Computed values

DD-r2SCAN + one-dimensional multiphonon theory with HSE06 coupling run on 4H-CSi, F_C-C_Si complex, hk configuration, Si(h) and C(k) sites, total magnetic moment 1 μ_B for q = 0 and 0 μ_B for q = -1 (remark: such values missed their lab check badly, and real capture can be far faster) finished: direct multiphonon electron capture cross-section at 300 K, charge state 0 = 2.7e-14 cm²
r2SCAN on r2SCAN+rVV10 geometries run on amorphous GeS2, one CO2 molecule, at one cell's bottleneck, in a ring of 10 Ge and 10 S atoms, centred 2.76 Å from the nearest atom of the undisturbed glass, closest contact O to S 2.96 Å (remark: not checked against measurements; a learned potential made the glass) finished: activation energy for permeation, from the gas phase to the top of the easiest path through the glass = 0.20 eV, diffusion activation energy ED (maximum along the most favourable pathway through the glass, measured from the most stable site) = 0.37 eV
HSE06-D3(BJ)//r2SCAN+rVV10 run on ZrF4 in the amorphous phase, reaction Zr* + 4 F* + 3 Si(CH3)3(OCH3)(g) → Zr vacancy + ZrF(OCH3)3(g) + 3 SiF(CH3)3(g) at a top Zr atom (originally bonded to 6 F), 1.39 nm² supercell (remark: r2SCAN+rVV10 missed its lab check on which materials etch; one site of one small amorphous model) finished: net reaction energy per atom removed = 2.41 eV
detailed balance with unit sticking on RPBE//rev-vdW-DF2 run on Al(EtCp)Cl2 adsorbed on Al-terminated Ni2Al3(10-11) (remark: the same calculation in rev-vdW-DF2 missed its lab check on binding energies) finished: log10(k_des/s⁻¹) at 200 °C = 4.1, log10(k_des/s⁻¹) at 300 °C = 6.4, log10(k_des/s⁻¹) at 400 °C = 7.9